Relaxed structures from a DFT study of these cases, among others:
- the reaction O(surface) + 2 HCl(g) → 2 Cl(surface) + H2O(g) on initially bare rutile TiO2(110), after replacing 0.9 O per nm² by 2 Cl each
- the reaction O(surface) + Cl2(g) → 2 Cl(surface) + 1/2 O2(g) on initially bare rutile TiO2(110), after replacing 0.9 O per nm² by 2 Cl each
- the reaction O(surface) + 2 HCl(g) → 2 Cl(surface) + H2O(g) on initially bare rutile TiO2(110), after replacing 1.7 O per nm² by 2 Cl each
- the reaction O(surface) + Cl2(g) → 2 Cl(surface) + 1/2 O2(g) on initially bare rutile TiO2(110), after replacing 1.7 O per nm² by 2 Cl each
- the reaction O(surface) + 2 HCl(g) → 2 Cl(surface) + H2O(g) on initially bare rutile TiO2(110), after replacing 2.6 O per nm² by 2 Cl each
- the reaction O(surface) + Cl2(g) → 2 Cl(surface) + 1/2 O2(g) on initially bare rutile TiO2(110), after replacing 2.6 O per nm² by 2 Cl each
- the removal of one surface atom as TiCl4(g) on initially bare rutile TiO2(110), after replacing 2.6 O per nm² by 2 Cl each
- the reaction O(surface) + 2 HCl(g) → 2 Cl(surface) + H2O(g) on initially bare rutile TiO2(110), after replacing 3.5 O per nm² by 2 Cl each

They can include metastable forms and reference structures, such as a clean host or a free molecule. Learned potentials proposed many of the starting structures, and made any amorphous part.

The surface at one coverage (Cl2H12O77Ti36), relaxed in r2SCAN+rVV10 with the first 54 atoms held:
127
Lattice="10.9719 0 0 3.3121 10.4601 0 0 0 30" pbc="T T F"
H 0.693 0.504 2
H 3.074 2.247 2
H 5.455 3.991 2
H 7.835 5.734 2
H 10.216 7.477 2
H 12.597 9.221 2
H 6.201 1.511 2.433
O 2.484 1.582 2.391
O 4.865 3.325 2.391
H 8.581 3.255 2.433
H 10.962 4.998 2.433
O 7.245 5.068 2.391
H 2.371 6.741 2.433
O 9.626 6.812 2.391
H 4.751 8.485 2.433
O 12.007 8.555 2.391
H 7.132 10.228 2.433
O 3.415 10.299 2.391
O 6.676 0.872 3.001
O 9.057 2.615 3.001
O 11.438 4.358 3.001
O 2.846 6.102 3.001
O 5.227 7.845 3.001
O 7.608 9.588 3.001
Ti 0 0 4.27
Ti 5.486 0 4.27
O 9.032 0.152 4.27
O 4.321 1.591 4.27
Ti 2.381 1.743 4.27
Ti 7.867 1.743 4.27
O 11.413 1.895 4.27
O 6.701 3.335 4.27
Ti 4.761 3.487 4.27
Ti 10.247 3.487 4.27
O 2.821 3.639 4.27
O 9.082 5.078 4.27
Ti 1.656 5.23 4.27
Ti 7.142 5.23 4.27
O 5.202 5.382 4.27
O 11.463 6.821 4.27
Ti 4.037 6.973 4.27
Ti 9.523 6.973 4.27
O 7.583 7.125 4.27
O 2.871 8.565 4.27
Ti 6.417 8.717 4.27
Ti 11.903 8.717 4.27
O 9.963 8.869 4.27
O 5.252 10.308 4.27
O 6.676 0.872 5.538
O 9.057 2.615 5.538
O 11.438 4.358 5.538
O 2.846 6.102 5.538
O 5.227 7.845 5.538
O 7.608 9.588 5.538
O 2.401 1.729 6.293
O 4.797 3.485 6.297
O 7.164 5.217 6.311
O 9.527 6.954 6.297
O 11.924 8.708 6.294
O 3.33 10.451 6.303
Ti 3.631 2.632 7.413
Ti 10.705 7.793 7.413
O 8.64 0.697 7.549
Ti 1.232 0.851 7.468
O 11.017 2.435 7.535
O 2.432 4.185 7.539
O 9.567 9.416 7.545
Ti 13.118 9.554 7.467
O 5.677 9.75 7.548
O 4.746 1.025 7.559
Ti 9.084 2.585 7.577
O 7.129 2.757 7.574
Ti 6.035 4.391 7.576
O 9.511 4.5 7.562
O 4.802 5.934 7.556
Ti 8.301 6.031 7.579
O 11.881 6.254 7.551
O 7.192 7.689 7.551
O 3.29 8.005 7.553
Ti 7.639 9.567 7.58
Ti 6.692 0.863 7.725
Ti 11.457 4.341 7.674
Ti 2.865 6.082 7.669
Ti 5.25 7.826 7.677
O 2.388 1.742 8.83
O 4.762 3.469 8.825
O 7.158 5.226 8.841
O 9.553 6.974 8.825
O 11.915 8.714 8.831
O 3.331 10.452 8.837
O 9.094 2.587 9.514
O 11.472 4.338 9.527
O 2.854 6.094 9.527
O 5.23 7.846 9.525
O 7.623 9.584 9.518
O 6.697 0.845 9.578
Ti 2.397 1.747 10.618
Ti 4.804 3.464 10.617
Ti 9.535 6.947 10.618
Ti 11.897 8.725 10.618
Ti 3.334 10.443 10.633
O 9.069 0.125 10.934
O 4.316 1.595 10.92
Ti 8.019 1.834 10.858
O 6.695 3.323 10.882
O 9.108 5.117 10.904
O 5.219 5.313 10.916
O 11.452 6.865 10.946
O 7.634 7.093 10.912
O 9.993 8.838 10.931
O 5.232 10.33 10.946
Ti 8.679 10.351 10.876
O 11.464 1.849 10.956
Ti 10.325 3.517 10.997
O 2.876 3.582 10.954
Ti 1.691 5.234 11.005
Ti 4.029 6.949 10.996
O 2.848 8.601 10.955
Ti 6.375 8.666 10.995
Ti 7.154 5.229 11.138
O 9.093 2.638 12.035
O 7.592 9.556 12.045
O 11.475 4.366 12.083
O 2.863 6.093 12.082
O 5.228 7.806 12.075
Cl 6.689 0.875 12.691
Cl 7.164 5.184 13.343

The surface at one coverage (Cl4H12O76Ti36), relaxed in r2SCAN+rVV10 with the first 54 atoms held:
128
Lattice="10.9719 0 0 3.3121 10.4601 0 0 0 30" pbc="T T F"
H 0.693 0.504 2
H 3.074 2.247 2
H 5.455 3.991 2
H 7.835 5.734 2
H 10.216 7.477 2
H 12.597 9.221 2
H 6.201 1.511 2.433
O 2.484 1.582 2.391
O 4.865 3.325 2.391
H 8.581 3.255 2.433
H 10.962 4.998 2.433
O 7.245 5.068 2.391
H 2.371 6.741 2.433
O 9.626 6.812 2.391
H 4.751 8.485 2.433
O 12.007 8.555 2.391
H 7.132 10.228 2.433
O 3.415 10.299 2.391
O 6.676 0.872 3.001
O 9.057 2.615 3.001
O 11.438 4.358 3.001
O 2.846 6.102 3.001
O 5.227 7.845 3.001
O 7.608 9.588 3.001
Ti 0 0 4.27
Ti 5.486 0 4.27
O 9.032 0.152 4.27
O 4.321 1.591 4.27
Ti 2.381 1.743 4.27
Ti 7.867 1.743 4.27
O 11.413 1.895 4.27
O 6.701 3.335 4.27
Ti 4.761 3.487 4.27
Ti 10.247 3.487 4.27
O 2.821 3.639 4.27
O 9.082 5.078 4.27
Ti 1.656 5.23 4.27
Ti 7.142 5.23 4.27
O 5.202 5.382 4.27
O 11.463 6.821 4.27
Ti 4.037 6.973 4.27
Ti 9.523 6.973 4.27
O 7.583 7.125 4.27
O 2.871 8.565 4.27
Ti 6.417 8.717 4.27
Ti 11.903 8.717 4.27
O 9.963 8.869 4.27
O 5.252 10.308 4.27
O 6.676 0.872 5.538
O 9.057 2.615 5.538
O 11.438 4.358 5.538
O 2.846 6.102 5.538
O 5.227 7.845 5.538
O 7.608 9.588 5.538
O 0.03 0.005 6.281
O 2.401 1.733 6.303
O 4.772 3.459 6.281
O 7.181 5.223 6.281
O 9.543 6.963 6.303
O 11.905 8.701 6.282
Ti 5.964 4.358 7.362
Ti 13.119 9.57 7.363
O 8.632 0.71 7.533
O 10.996 2.446 7.548
O 7.13 2.76 7.546
O 2.423 4.194 7.535
O 4.807 5.933 7.521
O 11.89 6.249 7.548
O 7.186 7.68 7.535
O 3.296 7.997 7.534
O 9.575 9.44 7.549
O 5.681 9.736 7.547
Ti 1.275 0.882 7.571
Ti 6.685 0.864 7.567
O 4.767 1.023 7.561
Ti 3.524 2.583 7.572
Ti 9.078 2.605 7.57
Ti 11.458 4.348 7.6
O 9.5 4.49 7.561
Ti 8.399 6.138 7.571
Ti 10.685 7.788 7.572
Ti 7.622 9.577 7.6
Ti 2.863 6.103 7.65
Ti 5.243 7.824 7.651
O 2.396 1.738 8.826
O 4.793 3.495 8.807
O 7.139 5.212 8.806
O 9.538 6.967 8.827
O 11.935 8.726 8.807
O 3.308 10.443 8.806
O 11.475 4.358 9.5
O 2.879 6.099 9.515
O 5.233 7.819 9.515
O 7.608 9.561 9.5
O 6.719 0.875 9.582
O 9.053 2.584 9.581
Ti 0.013 0.005 10.591
Ti 4.781 3.462 10.592
Ti 7.172 5.213 10.591
Ti 11.907 8.715 10.592
Ti 7.883 1.732 10.71
O 9.052 0.138 10.916
O 4.338 1.594 10.863
O 11.431 1.871 10.87
O 6.717 3.326 10.909
O 2.901 3.616 10.899
Ti 10.426 3.594 10.877
O 9.087 5.071 10.864
O 5.26 5.317 10.934
O 11.489 6.873 10.893
O 7.593 7.052 10.899
O 2.85 8.607 10.927
O 9.994 8.853 10.869
O 5.208 10.308 10.893
Ti 8.653 10.33 10.877
Ti 1.748 5.274 10.968
Ti 4.053 6.963 10.988
Ti 6.36 8.651 10.968
Ti 2.398 1.732 11.114
Ti 9.54 6.962 11.113
O 11.504 4.386 12.03
O 7.574 9.541 12.03
O 2.881 6.105 12.077
O 5.225 7.822 12.077
Cl 6.634 0.82 12.66
Cl 9.132 2.648 12.661
Cl 2.402 1.729 13.318
Cl 9.544 6.959 13.317

The surface at one coverage (Cl6H12O75Ti36), relaxed in r2SCAN+rVV10 with the first 54 atoms held:
129
Lattice="10.9719 0 0 3.3121 10.4601 0 0 0 30" pbc="T T F"
H 0.693 0.504 2
H 3.074 2.247 2
H 5.455 3.991 2
H 7.835 5.734 2
H 10.216 7.477 2
H 12.597 9.221 2
H 6.201 1.511 2.433
O 2.484 1.582 2.391
O 4.865 3.325 2.391
H 8.581 3.255 2.433
H 10.962 4.998 2.433
O 7.245 5.068 2.391
H 2.371 6.741 2.433
O 9.626 6.812 2.391
H 4.751 8.485 2.433
O 12.007 8.555 2.391
H 7.132 10.228 2.433
O 3.415 10.299 2.391
O 6.676 0.872 3.001
O 9.057 2.615 3.001
O 11.438 4.358 3.001
O 2.846 6.102 3.001
O 5.227 7.845 3.001
O 7.608 9.588 3.001
Ti 0 0 4.27
Ti 5.486 0 4.27
O 9.032 0.152 4.27
O 4.321 1.591 4.27
Ti 2.381 1.743 4.27
Ti 7.867 1.743 4.27
O 11.413 1.895 4.27
O 6.701 3.335 4.27
Ti 4.761 3.487 4.27
Ti 10.247 3.487 4.27
O 2.821 3.639 4.27
O 9.082 5.078 4.27
Ti 1.656 5.23 4.27
Ti 7.142 5.23 4.27
O 5.202 5.382 4.27
O 11.463 6.821 4.27
Ti 4.037 6.973 4.27
Ti 9.523 6.973 4.27
O 7.583 7.125 4.27
O 2.871 8.565 4.27
Ti 6.417 8.717 4.27
Ti 11.903 8.717 4.27
O 9.963 8.869 4.27
O 5.252 10.308 4.27
O 6.676 0.872 5.538
O 9.057 2.615 5.538
O 11.438 4.358 5.538
O 2.846 6.102 5.538
O 5.227 7.845 5.538
O 7.608 9.588 5.538
O 2.422 1.751 6.297
O 4.769 3.464 6.302
O 7.152 5.2 6.267
O 9.56 6.964 6.271
O 11.927 8.7 6.285
O 3.334 10.449 6.279
Ti 1.275 0.898 7.446
Ti 8.355 6.091 7.353
O 8.643 0.723 7.53
O 11.007 2.459 7.532
Ti 5.882 4.284 7.498
O 9.516 4.503 7.542
O 4.798 5.939 7.529
Ti 2.879 6.076 7.532
O 7.188 7.677 7.513
O 3.306 7.984 7.548
O 9.563 9.423 7.518
Ti 13.108 9.558 7.493
O 5.685 9.723 7.543
Ti 6.677 0.871 7.598
O 4.755 1.006 7.562
Ti 9.077 2.585 7.551
O 7.146 2.758 7.556
O 2.408 4.201 7.561
Ti 11.447 4.362 7.572
O 11.89 6.234 7.557
Ti 10.805 7.895 7.595
Ti 7.636 9.562 7.561
Ti 3.577 2.586 7.735
Ti 5.248 7.843 7.654
O 0.006 0.002 8.781
O 2.37 1.715 8.838
O 4.789 3.495 8.847
O 7.182 5.243 8.777
O 9.527 6.957 8.794
O 11.922 8.718 8.809
O 6.693 0.832 9.504
O 2.882 6.093 9.508
O 5.268 7.819 9.546
O 7.64 9.549 9.503
O 9.09 2.614 9.57
O 11.435 4.329 9.582
Ti 7.163 5.216 10.545
Ti 9.574 6.938 10.58
Ti 3.327 10.44 10.553
Ti 10.262 3.446 10.697
O 6.745 3.346 10.815
O 5.275 5.392 10.826
O 11.47 6.805 10.835
Ti 4.014 6.929 10.818
O 2.907 8.58 10.839
Ti 6.554 8.76 10.827
O 5.227 10.268 10.799
O 9.069 0.126 10.856
O 4.326 1.606 10.863
Ti 7.755 1.623 10.862
O 11.4 1.86 10.86
O 2.837 3.604 10.882
O 9.096 5.075 10.883
Ti 1.805 5.256 10.885
O 7.636 7.081 10.897
O 9.982 8.795 10.897
Ti 2.398 1.689 11.037
Ti 4.807 3.478 11.047
Ti 8.796 10.43 10.964
Ti 11.922 8.698 11.078
O 6.673 0.84 12.034
O 2.904 6.102 11.999
O 7.609 9.583 12.026
Cl 9.03 2.567 12.649
Cl 11.467 4.431 12.658
Cl 5.242 7.845 12.669
Cl 2.295 1.521 13.24
Cl 4.934 3.598 13.248
Cl 11.977 8.676 13.284

The surface at one coverage (Cl8H12O74Ti36), relaxed in r2SCAN+rVV10 with the first 54 atoms held:
130
Lattice="10.9719 0 0 3.3121 10.4601 0 0 0 30" pbc="T T F"
H 0.693 0.504 2
H 3.074 2.247 2
H 5.455 3.991 2
H 7.835 5.734 2
H 10.216 7.477 2
H 12.597 9.221 2
H 6.201 1.511 2.433
O 2.484 1.582 2.391
O 4.865 3.325 2.391
H 8.581 3.255 2.433
H 10.962 4.998 2.433
O 7.245 5.068 2.391
H 2.371 6.741 2.433
O 9.626 6.812 2.391
H 4.751 8.485 2.433
O 12.007 8.555 2.391
H 7.132 10.228 2.433
O 3.415 10.299 2.391
O 6.676 0.872 3.001
O 9.057 2.615 3.001
O 11.438 4.358 3.001
O 2.846 6.102 3.001
O 5.227 7.845 3.001
O 7.608 9.588 3.001
Ti 0 0 4.27
Ti 5.486 0 4.27
O 9.032 0.152 4.27
O 4.321 1.591 4.27
Ti 2.381 1.743 4.27
Ti 7.867 1.743 4.27
O 11.413 1.895 4.27
O 6.701 3.335 4.27
Ti 4.761 3.487 4.27
Ti 10.247 3.487 4.27
O 2.821 3.639 4.27
O 9.082 5.078 4.27
Ti 1.656 5.23 4.27
Ti 7.142 5.23 4.27
O 5.202 5.382 4.27
O 11.463 6.821 4.27
Ti 4.037 6.973 4.27
Ti 9.523 6.973 4.27
O 7.583 7.125 4.27
O 2.871 8.565 4.27
Ti 6.417 8.717 4.27
Ti 11.903 8.717 4.27
O 9.963 8.869 4.27
O 5.252 10.308 4.27
O 6.676 0.872 5.538
O 9.057 2.615 5.538
O 11.438 4.358 5.538
O 2.846 6.102 5.538
O 5.227 7.845 5.538
O 7.608 9.588 5.538
O 2.42 1.746 6.284
O 4.765 3.463 6.286
O 7.162 5.217 6.264
O 9.562 6.976 6.284
O 11.907 8.693 6.286
O 3.333 10.447 6.264
Ti 1.26 0.9 7.434
Ti 5.912 4.305 7.443
Ti 8.402 6.13 7.434
Ti 13.054 9.536 7.443
O 8.631 0.722 7.523
Ti 6.691 0.857 7.544
O 11.007 2.461 7.524
O 7.143 2.753 7.536
O 2.409 4.202 7.547
Ti 11.456 4.349 7.547
O 9.518 4.494 7.536
O 4.801 5.952 7.523
Ti 2.858 6.092 7.544
O 7.177 7.691 7.524
O 3.313 7.984 7.536
O 9.551 9.432 7.547
Ti 7.624 9.584 7.547
O 5.688 9.724 7.536
O 4.753 1.001 7.559
Ti 9.068 2.605 7.551
O 11.895 6.231 7.559
Ti 5.24 7.832 7.55
Ti 3.584 2.602 7.733
Ti 10.726 7.832 7.733
O 2.371 1.719 8.825
O 4.797 3.495 8.825
O 7.16 5.227 8.752
O 9.513 6.949 8.825
O 11.939 8.726 8.824
O 3.33 10.457 8.752
O 6.697 0.859 9.499
O 9.089 2.611 9.549
O 2.867 6.089 9.499
O 5.259 7.841 9.549
O 11.447 4.338 9.567
O 7.617 9.568 9.567
Ti 7.158 5.218 10.513
Ti 3.328 10.449 10.512
Ti 10.266 3.475 10.675
Ti 6.437 8.704 10.675
O 9.084 0.16 10.797
O 4.326 1.589 10.843
Ti 7.807 1.674 10.844
O 11.398 1.866 10.807
O 6.747 3.35 10.791
O 2.845 3.613 10.846
O 9.073 5.042 10.803
O 5.254 5.39 10.796
O 11.468 6.819 10.843
Ti 3.978 6.903 10.844
O 7.568 7.096 10.807
O 2.917 8.58 10.791
O 9.987 8.842 10.846
O 5.244 10.272 10.803
Ti 5.586 0.046 10.859
Ti 1.757 5.275 10.859
Ti 2.385 1.719 11
Ti 4.796 3.485 11.008
Ti 9.528 6.952 10.999
Ti 11.94 8.715 11.009
O 6.701 0.866 12.001
O 2.871 6.097 12.001
Cl 9.038 2.581 12.64
Cl 11.489 4.372 12.62
Cl 5.207 7.812 12.64
Cl 7.659 9.602 12.62
Cl 2.225 1.603 13.211
Cl 4.936 3.586 13.213
Cl 9.367 6.833 13.21
Cl 12.079 8.817 13.214

The surface at one coverage (Cl12H12O72Ti36), relaxed in r2SCAN+rVV10 with the first 54 atoms held:
132
Lattice="10.9719 0 0 3.3121 10.4601 0 0 0 30" pbc="T T F"
H 0.693 0.504 2
H 3.074 2.247 2
H 5.455 3.991 2
H 7.835 5.734 2
H 10.216 7.477 2
H 12.597 9.221 2
H 6.201 1.511 2.433
O 2.484 1.582 2.391
O 4.865 3.325 2.391
H 8.581 3.255 2.433
H 10.962 4.998 2.433
O 7.245 5.068 2.391
H 2.371 6.741 2.433
O 9.626 6.812 2.391
H 4.751 8.485 2.433
O 12.007 8.555 2.391
H 7.132 10.228 2.433
O 3.415 10.299 2.391
O 6.676 0.872 3.001
O 9.057 2.615 3.001
O 11.438 4.358 3.001
O 2.846 6.102 3.001
O 5.227 7.845 3.001
O 7.608 9.588 3.001
Ti 0 0 4.27
Ti 5.486 0 4.27
O 9.032 0.152 4.27
O 4.321 1.591 4.27
Ti 2.381 1.743 4.27
Ti 7.867 1.743 4.27
O 11.413 1.895 4.27
O 6.701 3.335 4.27
Ti 4.761 3.487 4.27
Ti 10.247 3.487 4.27
O 2.821 3.639 4.27
O 9.082 5.078 4.27
Ti 1.656 5.23 4.27
Ti 7.142 5.23 4.27
O 5.202 5.382 4.27
O 11.463 6.821 4.27
Ti 4.037 6.973 4.27
Ti 9.523 6.973 4.27
O 7.583 7.125 4.27
O 2.871 8.565 4.27
Ti 6.417 8.717 4.27
Ti 11.903 8.717 4.27
O 9.963 8.869 4.27
O 5.252 10.308 4.27
O 6.676 0.872 5.538
O 9.057 2.615 5.538
O 11.438 4.358 5.538
O 2.846 6.102 5.538
O 5.227 7.845 5.538
O 7.608 9.588 5.538
O 2.391 1.708 6.284
O 4.801 3.451 6.26
O 7.189 5.222 6.284
O 9.569 6.958 6.317
O 11.922 8.708 6.343
O 3.329 10.422 6.317
Ti 1.232 0.888 7.441
Ti 8.319 6.08 7.442
Ti 6.732 0.814 7.505
O 10.998 2.427 7.509
O 2.407 4.175 7.459
O 9.488 4.494 7.546
O 4.827 5.948 7.46
O 7.211 7.69 7.51
O 5.696 9.752 7.546
O 8.643 0.694 7.551
O 4.76 0.997 7.566
Ti 3.667 2.642 7.572
Ti 9.079 2.633 7.605
O 7.146 2.743 7.566
Ti 5.912 4.285 7.574
Ti 11.48 4.342 7.599
Ti 2.891 6.056 7.585
O 11.906 6.242 7.559
Ti 5.247 7.81 7.6
Ti 10.753 7.802 7.552
O 3.301 7.975 7.559
O 9.574 9.411 7.551
Ti 13.14 9.547 7.553
Ti 7.6 9.586 7.604
O 4.755 3.51 8.741
O 2.386 1.796 8.84
O 7.105 5.251 8.84
O 9.547 6.981 8.885
O 11.968 8.643 8.936
O 3.311 10.45 8.885
O 6.739 0.798 9.477
O 11.4 4.277 9.451
O 5.327 7.864 9.453
O 9.116 2.622 9.58
O 7.595 9.543 9.58
Cl 3.015 5.883 9.822
Ti 10.898 0.09 10.732
Ti 2.462 1.573 10.651
Ti 7.902 1.706 10.704
Ti 7.293 5.11 10.652
Ti 9.472 7.08 10.731
Ti 8.833 10.423 10.704
O 4.374 1.568 10.782
O 6.72 3.286 10.781
Ti 10.519 3.609 10.821
O 9.079 5.064 10.793
Ti 6.23 8.504 10.821
Ti 11.998 8.6 10.815
O 5.28 10.316 10.793
O 9.004 0.149 10.866
O 11.515 1.942 10.878
O 7.52 7.051 10.878
O 9.988 8.904 10.866
O 11.331 6.876 11.166
O 2.872 8.716 11.167
O 6.51 1.112 11.941
Ti 5.385 2.648 12.061
O 11.271 4.493 12.274
O 5.161 8.054 12.275
Cl 2.921 3.032 12.483
Cl 5.763 5.112 12.483
Cl 9.015 2.618 12.622
Cl 7.631 9.638 12.622
Cl 2.867 6.088 12.947
Ti 11.473 6.025 13.1
Ti 3.639 8.324 13.1
Cl 0.294 0.197 13.25
Cl 9.259 6.761 13.25
Cl 11.981 8.624 13.413
Cl 5.539 2.438 14.264
Cl 11.541 5.493 15.234
Cl 4.126 8.1 15.235

The surface at one coverage (Cl18H12O69Ti36), relaxed in r2SCAN+rVV10 with the first 54 atoms held:
135
Lattice="10.9719 0 0 3.3121 10.4601 0 0 0 30" pbc="T T F"
H 0.693 0.504 2
H 3.074 2.247 2
H 5.455 3.991 2
H 7.835 5.734 2
H 10.216 7.477 2
H 12.597 9.221 2
H 6.201 1.511 2.433
O 2.484 1.582 2.391
O 4.865 3.325 2.391
H 8.581 3.255 2.433
H 10.962 4.998 2.433
O 7.245 5.068 2.391
H 2.371 6.741 2.433
O 9.626 6.812 2.391
H 4.751 8.485 2.433
O 12.007 8.555 2.391
H 7.132 10.228 2.433
O 3.415 10.299 2.391
O 6.676 0.872 3.001
O 9.057 2.615 3.001
O 11.438 4.358 3.001
O 2.846 6.102 3.001
O 5.227 7.845 3.001
O 7.608 9.588 3.001
Ti 0 0 4.27
Ti 5.486 0 4.27
O 9.032 0.152 4.27
O 4.321 1.591 4.27
Ti 2.381 1.743 4.27
Ti 7.867 1.743 4.27
O 11.413 1.895 4.27
O 6.701 3.335 4.27
Ti 4.761 3.487 4.27
Ti 10.247 3.487 4.27
O 2.821 3.639 4.27
O 9.082 5.078 4.27
Ti 1.656 5.23 4.27
Ti 7.142 5.23 4.27
O 5.202 5.382 4.27
O 11.463 6.821 4.27
Ti 4.037 6.973 4.27
Ti 9.523 6.973 4.27
O 7.583 7.125 4.27
O 2.871 8.565 4.27
Ti 6.417 8.717 4.27
Ti 11.903 8.717 4.27
O 9.963 8.869 4.27
O 5.252 10.308 4.27
O 6.676 0.872 5.538
O 9.057 2.615 5.538
O 11.438 4.358 5.538
O 2.846 6.102 5.538
O 5.227 7.845 5.538
O 7.608 9.588 5.538
O 4.811 3.44 6.248
O 2.408 1.682 6.285
O 7.19 5.223 6.275
O 9.566 6.98 6.297
O 11.937 8.715 6.341
O 3.337 10.417 6.314
Ti 1.2 0.852 7.422
O 2.408 4.154 7.409
Ti 8.374 6.11 7.4
Ti 6.7 0.836 7.514
O 11.001 2.421 7.498
Ti 9.1 2.626 7.528
Ti 5.914 4.277 7.54
O 9.483 4.482 7.533
O 4.832 5.948 7.467
O 7.216 7.695 7.506
Ti 7.596 9.571 7.498
O 8.632 0.704 7.557
O 4.774 0.99 7.596
Ti 3.627 2.674 7.565
O 7.146 2.737 7.57
Ti 2.874 6.062 7.579
O 11.907 6.253 7.552
Ti 5.231 7.795 7.597
Ti 10.797 7.823 7.646
O 3.316 7.971 7.627
O 9.559 9.432 7.59
Ti 13.066 9.544 7.631
O 5.705 9.736 7.565
Ti 11.466 4.34 7.656
O 4.774 3.498 8.73
O 7.113 5.228 8.831
O 0.034 0.04 8.9
O 2.44 1.782 8.86
O 9.53 6.947 8.86
O 11.906 8.736 8.887
O 11.414 4.282 9.439
O 9.143 2.596 9.546
O 5.408 7.821 9.486
O 6.76 0.86 9.606
O 7.559 9.524 9.617
Cl 2.899 5.686 9.765
Ti 7.269 5.148 10.59
Ti 8.787 10.394 10.634
Ti 2.532 1.573 10.653
Ti 8.065 1.78 10.661
O 9.09 5.015 10.748
Ti 10.982 0.208 10.754
Ti 9.606 6.91 10.762
Ti 6.32 8.493 10.803
O 5.333 10.31 10.835
O 9.112 0.172 10.899
O 4.467 1.601 10.894
O 0.645 1.974 10.879
O 11.384 6.945 10.949
O 7.53 7.026 10.917
O 9.885 8.874 10.863
O 6.824 3.289 11
Ti 10.633 3.743 10.998
Cl 3.091 8.32 11.022
Ti 11.771 8.709 11.134
Cl 5.143 5.257 11.704
Ti 5.27 2.924 12.07
O 11.321 4.625 12.307
Cl 2.872 3.129 12.436
Cl 6.676 0.955 12.612
Cl 9.203 2.636 12.608
Cl 7.669 9.616 12.6
Cl 5.291 7.897 12.999
Cl 9.345 6.572 13.221
Cl 0.393 0.218 13.294
Cl 11.769 8.885 13.332
Cl 2.526 5.985 13.961
Ti 11.37 5.438 14.102
Cl 5.543 3.292 14.23
Ti 5.207 9.473 14.861
Cl 11.262 3.494 15.093
Cl 2.73 0.951 15.441
Cl 6.795 8.232 15.751
Cl 10.896 6.65 15.913
Cl 3.551 8.98 16.161
